DFT results

We ran r2SCAN+rVV10 on the reaction Si-Si + NH3 → Si-NH2 + H-Si of one molecule with one Si-Si bond in amorphous Si$_{52}$N$_{56}$H$_{16}$ (a model of Si-rich SiN:H at 13 at.% H concentration) (at one 2.34 Å bond picked as typical, with the attacked Si bonded to 3 N and 1 Si, and the leaving Si to 2 N and 2 Si at angles of 98°, 118° and 121° to the bond) (remark: the glass is a bond-switching model; other bonds change too) and found that its zero-point correction to the energy of the molecule beside the bond before it reacts (relative to the free gas and the empty glass) is 0.14 eV and its zero-point correction to the reaction energy (from the free gas and the empty glass) is 0.07 eV. When an O atom (neighbours Ga at 1.83 Å (which has 4 O), Ga at 1.95 Å (5 O), In at 2.07 Å (4 O); 2.74 Å from the defect) at an O vacancy (charge +2; the missing O was bonded to 1 In and 2 Ga; nearest metals Ga at 2.2 Å, Ga at 2.4 Å, Ga at 2.8 Å, Ga at 2.8 Å and In at 2.9 Å) in amorphous In-Ga mixed oxide with a molar In-to-Ga ratio of 1:5 is calculated with LAK on r2SCAN geometries (remark: such values missed their lab check; a learned potential made the glass), the quadrupole coupling C_Q of ¹⁷O is 5.61 MHz and the field-gradient asymmetry η is 0.43. When a Ga atom (bonded to 4 O at 1.80 to 1.89 Å) in amorphous indium gallium zinc oxide with an atomic ratio of In:Ga:Zn = 1:4:1 (defect-free, quenched sample 5) is calculated with LAK on r2SCAN geometries (remark: such values missed their lab check; a learned potential made the glass; the sign means little, as η is near 1), the quadrupole coupling C_Q of ⁷¹Ga is 19.5 MHz. We ran HSE06 on the (N$_{O}$ + Y$_{Hf}$) complex in monoclinic HfO$_{2}$ (in its lowest form at each charge) (remark: the supercell may bias an open shell's anisotropy; not checked against measurements) and found that its change in formation energy at a hydrostatic volume change of -1.5% (charge +3, Fermi level at the valence band top) is 253 meV, its change in formation energy at a hydrostatic volume change of +1.5% (charge +3, Fermi level at the valence band top) is -271 meV, its change in formation energy at -2% biaxial strain in the (001) plane (charge +3, Fermi level at the valence band top) is 96 meV, its change in formation energy at +2% biaxial strain in the (001) plane (charge +3, Fermi level at the valence band top) is -339 meV, its change in formation energy at -1% strain under uniaxial stress along [100] (charge +3, Fermi level at the valence band top) is 65 meV and its change in formation energy at +1% strain under uniaxial stress along [100] (charge +3, Fermi level at the valence band top) is -73 meV. When the (Ga$_{Hf}$ + La$_{Zr}$) complex in ordered Hf$_{0.5}$Zr$_{0.5}$O$_{2}$ [No. 7] (polar orthorhombic phase, Hf and Zr in alternate (001) planes, charge -1, spin 1/2, about C1 symmetry, nucleus: Zr with 7 O at 2.05 to 2.30 Å, 2.15 Å from the atom with the most spin) is calculated with PBEsol on HSE06 geometries (remark: this charge is never the stable one), the quadrupole coupling eQVzz/h of ⁹¹Zr is 35.6 MHz and the net spin on the atom (in its Voronoi cell) is -0.013 electrons. We ran PBEsol (partly with r2SCAN force constants) + T-matrix and Boltzmann transport on Ta$_{Al}$ in corundum (Al$_{2}$O$_{3}$) (neutral, 2 unpaired electrons, 1e20 defects/cm³, averaged over directions) (remark: the same calculation in r2SCAN missed its lab check; leaves out scattering by the defect's spin or reorientation; may not be converged in the phonon mesh; sensitive to a small gap between the defect's levels) and found that its lattice thermal conductivity at 300 K (with only the defect's mass change) is 26.0 W/(m K) and its lattice thermal conductivity at 300 K (with only the defect's force-constant change) is 28.7 W/(m K). When an O atom (bonded to 4 In; 3.07 Å from the defect) at interstitial H (charge -1; as a hydroxyl; nearest metals In at 2.5 Å, In at 2.7 Å, In at 2.8 Å, In at 2.9 Å and In at 2.9 Å) in glassy In$_{2}$O$_{3}$ is calculated with LAK on r2SCAN geometries (remark: such values missed their lab check; a learned potential made the glass; it may ionize in a larger cell; metals trap two of the electrons, and in HSE06 such forms are almost never as stable as charge +1; includes a lasting rearrangement of the glass), the quadrupole coupling C_Q of ¹⁷O is 4.35 MHz. We ran r2SCAN on a Zn atom (bonded to 4 O; 3.62 Å from the defect) at an O vacancy (charge +2; the missing O was bonded to 1 In and 3 Zn; nearest metals Zn at 2.1 Å, Zn at 2.1 Å, In at 2.5 Å, Zn at 2.8 Å and In at 3.3 Å) in amorphous In-Zn oxide (In:Zn = 1:3) (remark: not checked against measurements; a learned potential made the glass; without the cell's charged background, about 0.2 eV higher per unit of positive charge; with the core hole its sign may differ) and found that its initial-state Zn 1s binding-energy shift (relative to its element's mean in the defect-free film) is 0.14 eV and its initial-state Zn 1s binding-energy shift (relative to the same atom without the defect) is 0.01 eV.